With HSE06 + spin-orbit coupling, we obtain for ordered Hg$_{0.5}$Cd$_{0.5}$Se in P3m1, trigonal a 300 K intrinsic carrier concentration of 2.3e+14 cm^-3 and a 600 K intrinsic carrier concentration of 7.9e+16 cm^-3.
With r2SCAN + spin-orbit coupling, we obtain for BiIn$_2$GaS$_6$ in P2$_1$/m, monoclinic a 900 K intrinsic carrier concentration of 2.3e+15 cm^-3.
With HSE06 + spin-orbit coupling, we obtain for AgV$_3$O$_8$ in P2$_1$/m, monoclinic a 900 K intrinsic carrier concentration of 4.3e+15 cm^-3.
With HSE06 + spin-orbit coupling, we obtain for VFe$_4$AlSi$_2$ in R$\bar{3}$m, rhombohedral a 900 K intrinsic carrier concentration of 1.3e+17 cm^-3.
With HSE06 + spin-orbit coupling, we obtain for Sr$_2$MgSbAs in Cmc2$_1$, orthorhombic a 600 K intrinsic carrier concentration of 8.8e+13 cm^-3.
With r2SCAN + spin-orbit coupling, we obtain for double perovskite Ba<sub>2</sub>MgO<sub>6</sub>U (remark: The undoped crystal's own electrons and holes change the coefficient by 10 μV/K or more up to 10¹⁸ per cm³ at 900 K, and the second set's often at heavier doping and lower temperature too. Those values hang on the gap, and on giving electrons and holes the same relaxation time. r2SCAN usually makes a gap too narrow. HSE06 gives these bands a gap of 3.63 eV; The electrons are so heavy that they may hop rather than move in bands, which the calculation assumes) a 900 K intrinsic carrier concentration of 2.1e+16 cm^-3.
With HSE06 + spin-orbit coupling, we obtain for alpha-germanium(II) selenide in Pnma, orthorhombic a 600 K intrinsic carrier concentration of 2.3e+14 cm^-3.
With r2SCAN + spin-orbit coupling, we obtain for BaSrTiSe$_4$ in P2$_1$/m, monoclinic a 900 K intrinsic carrier concentration of 1.3e+15 cm^-3.
With HSE06 + spin-orbit coupling, we obtain for Sr$_2$MgP$_2$ in Cmc2$_1$, orthorhombic a 900 K intrinsic carrier concentration of 3.5e+14 cm^-3.
Calculations on Ca$_2$CdP$_2$ in Cmc2$_1$, orthorhombic with HSE06 + spin-orbit coupling yield a 900 K intrinsic carrier concentration of 3.1e+14 cm^-3.
With r2SCAN + spin-orbit coupling, we obtain for Ag3(PF6)F2 in C222 (remark: The holes are so heavy that they may hop rather than move in bands, which the calculation assumes) a 900 K intrinsic carrier concentration of 5.4e+15 cm^-3.